DFT results

Within r2SCAN, Ti$_{6}$Co$_{2}$Pt (space group Immm, #71) is found to have a formation energy of -0.37 eV per atom. Rb3AgSn2Cl9 (space group P-3m1) was studied in r2SCAN+rVV10, where its formation energy equals -1.58 eV per atom. Within r2SCAN, olivine iron thiosilicate is found to have a formation energy of -0.60 eV per atom. Within r2SCAN, NiGaIO$_{6}$ (space group P$\bar{3}$1c, #163) is found to have a formation energy of -0.96 eV per atom. SrAuIn (space group P$\bar{6}$m2, #187) was studied in r2SCAN, where its formation energy equals -0.71 eV per atom. La2AuIn7 (space group P4mm) was studied in r2SCAN, where its formation energy equals -0.50 eV per atom. Within r2SCAN+rVV10, K3NpPu3Se8 (space group R-3m) is found to have a formation energy of -1.79 eV per atom. Within r2SCAN, AgMgRhCl6 (space group P-31c) is found to have a formation energy of -1.25 eV per atom. Ta$_{8}$VC$_{4}$S$_{8}$ (space group R$\bar{3}$m, #166) was studied in r2SCAN, where its formation energy equals -1.09 eV per atom. Within r2SCAN+rVV10, RbBa2BiO (space group P4/mmm) is found to have a formation energy of -1.65 eV per atom. Na$_{3}$Nd$_{2}$TbSe$_{6}$ (space group C2/m, #12) was studied in r2SCAN+rVV10, where its formation energy equals -1.97 eV per atom. Li$_{2}$SrPuBr$_{8}$ (space group P$\bar{1}$, #2) was studied in r2SCAN+rVV10, where its formation energy equals -1.80 eV per atom. Sc$_{2}$CuAl (space group Amm2, #38) was studied in r2SCAN, where its formation energy equals -0.32 eV per atom. Within r2SCAN, Mg$_{4}$Ag$_{15}$Sn (space group P4/mmm, #123) is found to have a formation energy of -0.09 eV per atom. Sr3UN4 (space group P2/c) was studied in r2SCAN, where its formation energy equals -1.29 eV per atom. Within r2SCAN, Ce5PaN6 (space group C2/m) is found to have a formation energy of -1.75 eV per atom.